Q: What does ωB97M-V//ωB97X-D3(BJ) give for the gas-phase dissociative ionization e⁻ + SiH3(nPr) → SiH2(nPr)⁺ + H + 2 e⁻ (remark: not checked against measurements)?
A: The Eth (thermochemical, 0 K) is 10.74 eV.

Q: What does DD-r2SCAN give for a ruthenium dopant on a zirconium site (Ru_Zr) in monoclinic ZrO2 (net spin 1 μB at charge -3 and 0 μB at charge -4, in a metastable form at charge -4) (remark: one charge is never the lowest (negative U); it has rearranged away from the named sites; such values missed their lab check)?
A: The vertical optical ionization energy, electron to the conduction band, initial charge state -4 is 1.42 eV.

Q: What does ωB97M-V//ωB97X-D3(BJ) give for the reaction RuOBr⁺(g) → RuO(g) + Br⁺(g) (remark: not checked against measurements; a ground state's spin is unsure)?
A: The energy of dissociation at 0 K is 5.77 eV.

Task: estimate the r2SCAN+rVV10 result for SiCl3 adsorbed on hydroxylated α-cristobalite SiO2(101) with 4.9 single Si–OH groups per nm² (coverage 0.61 per nm², intact).
Answer: net charge of the adsorbed species by Bader partitioning 0.03 e, shift in the local vacuum level above the surface upon adsorption 0.01 eV and modulus of the adsorbate's Hirshfeld-projected spin magnetic moment 0.90 μB

Task: estimate the r2SCAN+rVV10 result for the reaction Si-H + NH3 → Si-NH2 + H2 of one molecule with one Si-H bond in hydrogenated amorphous SiCN with 21 atomic percent hydrogen (simulated as Si46N32C26H28) (at one 1.49 Å bond picked for a low transition state, with the attacked Si bonded to 1 H and 3 C, and the leaving H to 1 Si, at the transition state) (remark: the glass is a bond-switching model; other bonds change too; the highest of 2 saddles).
Answer: Bader charge on the attacked Si atom 2.78 e, net Bader charge on the departing H -0.69 e, Bader charge of the molecule-derived N -1.44 e and Bader charge q(H) of the transferred atom 0.45 e

Task: estimate the DFT-HSE06 result for interstitial H near the interface of SiO2 on Si(111) (5.3 Å into the amorphous SiO2 from interface 2, bonded to 1 O at charge +1, bonded to 1 Si at charge -1) (remark: one site in one model).
Answer: total spin magnetisation in charge state -1 0.00 μB, shortest bond length of the H atom, to Si, charge state -1 1.501 Å and IAO partial charge on H (charge state -1) -0.24 e

Task: estimate the transition-state theory on rev-vdW-DF2//r2SCAN+rVV10 result for the reaction H2O(g) → OH* + H* (dissociative adsorption) at two neighbouring rebonded atoms at a step's foot (bare Si and bare Si) on clean Si(001)-2×1 with rebonded SB steps (4.73 nm² cell) (remark: r2SCAN+rVV10 missed its lab check on barriers; the steps were kept buckled, though a level form with spins is lower in some methods).
Answer: log10 of the number of barrier crossings per second per free site from the gas at 1 Torr, 1000 °C 4.8

Task: estimate the harmonic transition-state theory on rev-vdW-DF2 result for the dissociation of adsorbed CH2CHCH into adsorbed CHCHCH and H on Rh(211) (remark: this method missed its lab check on barriers).
Answer: log₁₀ of the forward rate constant kf (s⁻¹) at 200 °C 9.7, log₁₀ of the forward rate constant kf (s⁻¹) at 300 °C 10.3, log₁₀ of the forward rate constant kf (s⁻¹) at 400 °C 10.7 and log10 of the reverse rate constant in s⁻¹ at 300 °C, per site at unit coverages 6.8

Task: estimate the PBEsol + Landauer transport result for the fcc Ir(111) / 7 atomic planes of bcc W(110) / fcc Ir(111) junction (listed from the bottom up, matched at 15:14:15 surface cells, strained by up to 1.8%, each crystal's close-packed rows turned from the last one's by 11° then 11°, the two leads twinned) (remark: the same calculation in r2SCAN missed its lab check on sharp joins of pure metals; an idealized interface).
Answer: resistance–area product (RA) 2.25 fΩ m², average electron reflection coefficient 81.1 % and Landauer conductance per unit area 0.3602 ×10¹⁵ S/m²

Task: estimate the DFT-HSE06 result for SnZnY in No. 194 (r2SCAN structure).
Answer: ballistic conductance per unit area across the (0001) plane 0.0949 ×10¹⁵ S/m², ballistic conductance per unit area across the (10-10) plane 0.145 ×10¹⁵ S/m², ballistic conductance per unit area across the (11-20) plane 0.145 ×10¹⁵ S/m² and ballistic conductance per unit area across the (10-11) plane 0.144 ×10¹⁵ S/m²

Q: What does rev-vdW-DF2 give for the surface reaction MoO(NH)Cl4(ads) + H(ads) → MoO(NH)Cl3(ads) + HCl(ads) on Mo/N-terminated β-Mo2N(001) (remark: this method missed its lab check; a much lower path may exist; only an estimate, as no saddle converged; further bonds break past the saddle)?
A: The energy barrier measured from the isolated adsorbed reactants is 2.42 eV.

Task: estimate the ωB97M-V//r2SCAN+rVV10 result for the reaction Hf(HCOO)4* → Hf vacancy + Hf(HCOO)4(g) at a top Hf atom (originally bonded to already come out onto the surface, 6.3 Å from its site, and has 6 F) on fluorinated monoclinic HfO2(-111), with 18.3 F per nm² (in a rebuilt form of the surface, 1.31 nm² cell) (remark: not checked against measurements; the surface has many rebuilt forms, and lower ones may exist; the surface is metastable, as it has a lower form).
Answer: E_des of the etch product 4.78 eV